Computed values

PBEsol on rescaled r²SCAN geometries run on excess fluorine atom in a-WSi2, single supercell, highest TS on the easiest percolation path, d(Si) = 1.69, 2.31, 2.60 Å, w/o ZPE (remark: not checked against measurements; a most stable site has a host atom moved to another place, and a lower one may have been missed; an unconverged hop may be higher; for H in metallic glasses such barriers are mostly above the measured ones; a learned potential made the glass) finished: activation energy for diffusion = 2.74 eV
PBEsol ΔSCF on r²SCAN+rVV10 geometries run on fluorinated anatase TiO2 (101), terminal F density 5.2 nm⁻², bridging F density 5.2 nm⁻², surface Ti atom (bonded to F and 4 O, and to O of the adsorbate; 1.8 Å below the adsorbate-free surface's top heavy atom) beside reacted MoO2Cl2 (turned into Cl2FMoO2 (with F from the slab, on F and Ti)), adsorption density 0.86 nm⁻² (remark: its lab check passed, but had no case like this; its calibration, in a metal, may not carry over; other products may be lower; less sure, as electrons probably drifted into a level that the hole pulls down; functionals disagree widely; less sure for a transition metal in a compound) finished: BE(Ti 2p3/2) relative to E_vac of the surface prior to adsorption (single-line experimental calibration) = 464.84 eV
PBE0-D3(BJ)/SMD//B3LYP-D4 run on the aqueous cleavage of the Si-N bond of Si(NH2)(OH)2-N(SiH3)2 (a cluster model of silicon nitride) by two HF, 3 further explicit waters, etchant at 1 mol/L, its parts already together, associative path (remark: this method missed its lab check; probably overstates the barrier, as another protonated group would leave first; ωB97M-V's Si-N barriers are far below those from measured etch rates) finished: overall free-energy barrier ΔG‡ (25 °C, largest climb from the reactants or any earlier minimum) = 36.0 kJ/mol, log10 k (Eyring, per bond, k in s⁻¹, 25 °C, 1 M preassociated etchant) = 6.5
DFT (r2SCAN) run on ordered Hf0.5Zr0.5O2 in Pc, (V_O + V_O) complex, O sites coordinated by 2 Hf + 2 Zr (mean bond 2.19 Å) and by 2 Hf + 2 Zr (mean bond 2.19 Å), magnetic moment 1 μB for q = +1 and 0 μB for q = 0, q = +1 in its metastable geometry (remark: the host also self-traps holes; such values missed their lab check) finished: emission FWHM at 0 K for hole capture in charge state 0 = 0.42 eV
rev-vdW-DF2//r²SCAN+rVV10 run on α-cristobalite SiO2(101) at a single-silanol coverage of 4.9 groups/nm², etch step (*NH)2(*O)SiF + HF(g) + HF(g) → (*NH)2SiF2 + *OH + HF(g) (HF breaking the Si-O back bond, with a second HF as the proton's relay; NH in place of two of the site's O neighbours), simulation cell of 1.63 nm² (remark: not checked against measurements; a better way to the gas may need less) finished: desorption energy of the gas-phase product = 0.49 eV
RPBE on rescaled rev-vdW-DF2 geometries run on substitutional Ge at the Ti site 5.1 Å below the Si/Ti-terminated TiSi(210) surface, cell axes ordered b < c < a (remark: the same calculation in rev-vdW-DF2 missed its lab check on pure metals) finished: formation energy of substitutional Ge on the Ti site (referenced to the elemental solids) = 3.99 eV
HSE06 (partly with r²SCAN force constants) + T-matrix and Boltzmann transport run on baddeleyite (zirconium(IV) oxide), point defect Mg_Zr, q = -2, defect density 1×10²⁰ cm⁻³, without phonon-carrier scattering (remark: the same calculation in r2SCAN missed its lab check on dopants that give free carriers; the host's anharmonic force constants fit less well than usual) finished: average phonon-defect relaxation rate 1/τ at 8 THz, mass mismatch only = 49 ns⁻¹
r²SCAN+rVV10 run on bare, unpassivated (10-10) GaN, Cl atom (in Cl3Si; bonded to Si, and to Ga of the surface) of reacted SiCl4 (split into Cl3Si (on Ga and N) and Cl (on Ga)), adsorption density 1.01 nm⁻² (remark: other products may be lower) finished: bond length d(Cl-Si) = 2.15 Å, bond length between adsorbate Cl and surface Ga = 2.41 Å, Δz above the uppermost heavy atom of the adsorbate-free surface = 2.1 Å
PBEsol at r²SCAN's lattice run on m-hafnium(IV) oxide, (Sc_Hf + S_O) complex, C1-symmetric defect at the 3-fold O site, q = +3 finished: interatomic distance d_S–O from the defect S, averaged over 2 adjacent O atoms = 1.664 Å
DFT (PBEsol) run on Ni in Fm-3m, step along [011] on the (100) surface, unreconstructed, one layer high, from the vicinal (5 -1 1) surface with terraces 6.1 Å wide, for the Ni atom with 10 neighbours within 2.94 Å finished: outward displacement from the bulk position normal to the vicinal surface = 0.07 Å, average relative bond-length change Δd/d_bulk = -0.2 %, centre of the occupied d band (ε_d − E_F) = -1.90 eV, atomic moment μ_at = 0.67 μB
PBEsol on HSE06 geometries run on bixbyite In2O3 in Ia-3, Co on In's site, charge -1, spin 3/2, on the In site with 6 O at a mean 2.19 Å, about C2 symmetry, nucleus: In with 6 O at 2.15 to 2.21 Å, 3.33 Å from the atom with the most spin, mean of 2 alike (remark: the isotropic part lacks core polarization) finished: A_iso(¹¹⁵In) = -32.3 MHz, anisotropic ¹¹⁵In hyperfine interaction constant b (A∥ = a + 2b) = 0.28 MHz
optB88-vdW//rev-vdW-DF2 run on the reaction Si2H6* → 2 SiH3* on Si-terminated TaSi2(10-12) precovered with 15.7 F per nm², 1.53 nm² cell (remark: the same calculation in rev-vdW-DF2 missed its lab check on clean surfaces' barriers; the surface itself rearranges; the layer rearranges into a lower form than its reference; it may split as it lands; the layer has a lower arrangement that the search missed; the barrier may be too high, as the path starts above the reactants' lowest state; counts from the reactant's rearranged layer; the top may be too high, as its layer is in a higher form than the reactant's; the search may have missed a lower arrangement of the layer; may include a further rebuilding of the surface; a lower path, on which other bonds change too, may exist) finished: energy barrier for the surface reaction from the adsorbed initial state = 1.75 eV
PBE0-D3(BJ)/SMD//B3LYP-D4 run on In-O bond cleavage of the In(OH)2(H2O)-OSn(OH)3 cluster for an oxide of In, Ga, Zn or Sn such as IGZO or ITO, by HF2⁻ anion in aqueous solution, 3 additional explicit water molecules, 1 M etchant, pathway in which the metal first binds the incoming group (remark: this method missed its lab check; includes the metal's uptake of water; the metal may hold too few waters; forms with a further bridge, which can be much lower, were left out) finished: Gibbs free energy of the reactant complex relative to the separated reactants at 25 °C = -78.1 kJ/mol, free energy of TS1 (In–F formation with H transfer) relative to the isolated reactants at 25 °C = -57.8 kJ/mol, free-energy difference at 25 °C (first intermediate, with the bond intact and a non-water entering group attached to the metal, minus separated reactants) = -98.6 kJ/mol, relative Gibbs free energy of transition state 2 vs. separated reactants, In–F bond forming and In–O bond breaking, at 25 °C = -61.7 kJ/mol, ΔG of the second intermediate vs. separated reactants (bond intact, new ligand other than H2O on the metal, 25 °C) = -121.7 kJ/mol, ΔG(TS3, In–O cleavage) vs. separated reactants at 25 °C = -73.5 kJ/mol
r²SCAN on HSE06 geometries run on 4H-carborundum, point defect Be_C, 4H, k site of the C sublattice, charge state -1 with S = 1/2, near-Cs symmetry finished: summed spin population Σρ(Be) = 0.31 electrons, summed spin population Σρ(C) = 0.32 electrons, summed spin population Σρ(Si) = 0.37 electrons
transition-state theory on RPBE with r²SCAN+rVV10's prefactor run on isolated Pt adatom on Mo(110) under 1.5% biaxial tensile strain (remark: not checked against measurements) finished: single-path hopping rate in the most favorable direction at 25 °C = 5100 s⁻¹, single-path hopping rate in the most favorable direction at 100 °C = 230000 s⁻¹, single-path hopping rate in the most favorable direction at 250 °C = 1.8e+07 s⁻¹, single-path hopping rate in the most favorable direction at 400 °C = 2.1e+08 s⁻¹
HSE06-D3(BJ)//r²SCAN+rVV10 run on crystalline ScF3 in Pm-3m, etch reaction ScF3(s) + 2 Hacnac(g) → ScF(acnac)2(g) + 2 HF(g) (acnac = 4-iminopent-2-en-2-olate) (remark: only r2SCAN+rVV10 has a lab check's verdict) finished: ΔE_overall per atom removed = 2.98 eV
r²SCAN+rVV10//rev-vdW-DF2 run on NH3 adsorbate on Ru(10-15) with a preadsorbed chd density of 1.2 nm⁻², 1.69 nm² cell, chd: 1,3-cyclohexadiene (remark: the same calculation in rev-vdW-DF2 missed its lab check on clean surfaces; the clean surface's cell may differ in width) finished: adsorption energy relative to that on the clean surface (positive = destabilized) = 0.30 eV
DFT (r2SCAN) run on amorphous In-Zn oxide (In:Zn = 1:3), O atom (bonded to 2 In and 2 Zn; 3.88 Å from the defect) at interstitial H (charge -1; as a hydroxyl; nearest metals Zn at 2.4 Å, Zn at 2.4 Å, Zn at 2.7 Å, Zn at 2.8 Å and Zn at 2.9 Å) (remark: not checked against measurements; a learned potential made the glass; it may ionize in a larger cell; metals trap two of the electrons, and in HSE06 such forms are almost never as stable as charge +1; includes a lasting rearrangement of the glass; without the cell's charged background, about 0.2 eV higher per unit of positive charge; with the core hole its sign may differ) finished: O 1s binding energy shift in the initial-state approximation, relative to the O mean in the pristine film = 0.66 eV, defect-induced initial-state shift in the O 1s binding energy of the same atom = 0.13 eV
DFT (PBEsol) run on hydroxylated (1-102) surface of α-Al2O3 at OH coverages of 4.1 nm⁻² (terminal) and 4.1 nm⁻² (bridging), band of the symmetric C-H stretch of CH3 bonded to Si (3 modes per cell) at the reacting site after the step O-H* + SiMe3(NMe2) → O-SiMe3* + HNMe2, in-plane cell area of 1.2 nm² (remark: not checked against measurements; the product may have lower forms; rough, from few k-points) finished: infrared intensity per cell, sum of the two in-plane polarizations = 33 km/mol
RPBE on rescaled r²SCAN geometries run on molybdenum monophosphide (MoP) in P-6m2, free-standing (0001) nanofilm (thickness 3.02 nm), 19 atomic planes, Mo termination on each side, ordered O adsorption on the top surface at 5.5 atoms nm⁻² (remark: this method missed its lab check on elements' work functions) finished: electron work function W, mean of the top and bottom sides = 4.28 eV
optB88-vdW//rev-vdW-DF2 run on reaction CH* → C* + H* on Si-terminated tetragonal WSi2(112) precovered with 4.8 F per nm², in-plane cell area 1.24 nm² (remark: the same calculation in rev-vdW-DF2 missed its lab check on clean surfaces' barriers; the surface itself rearranges) finished: energy barrier for the surface reaction from the adsorbed initial state = 1.82 eV, reverse E_a relative to isolated adsorbed products = 0.67 eV, transition-state energy relative to that on the clean surface, both referenced to the gas phase = -0.08 eV
rev-vdW-DF2 run on P atom replacing Si at the coincident-lattice interface between orthorhombic Pnma NiSi(010) and two graphene layers, area per solute 1.13 nm², commensurate at 4:21 surface cells, twist angle of 12.6°, in-plane strains of 2.4% and 1% in the graphene (remark: not checked against measurements; an idealized interface, with no sites tried inside the graphene) finished: segregation energy at the most stable site, relative to a substitutional site in bulk NiSi (negative = favorable segregation) = -0.65 eV
PBE0-D3(BJ) on r²SCAN+rVV10 geometries run on amorphous Si44O66 (SiOₓ, x = 1.5), reaction Si-Si + H2 → Si-H + H-Si of one molecule with one Si-Si bond, one site selected for a low-lying transition state, d(Si–Si) = 2.36 Å, attacked Si with 2 O and 2 Si neighbors, leaving Si with 2 O and 2 Si, ∠ at the latter = 97°, 115° and 117° from this bond (remark: not checked against measurements; the glass is a bond-switching model) finished: reactant complex energy with respect to the isolated molecule and the empty glass = 0.27 eV
PBEsol ΔSCF on r²SCAN+rVV10 geometries run on (OH + H)/Ge(100)-(2×1) (one pair per dimer, all OH on one side of the row), Cl atom (in ClF, which has no bond to the surface; bonded to F) of reacted ClF3 (split into ClF (with no bond to the surface) and 2 × F (on Ge)), adsorption density 0.78 nm⁻² (remark: not checked against measurements; other products may be lower; less sure, as electrons probably drifted into a level that the hole pulls down; a charge-transfer final state, so the main line may lie higher) finished: ΔE_B(Cl 2p3/2) relative to Cl bound to 3 F in ClF3(g) = -8.47 eV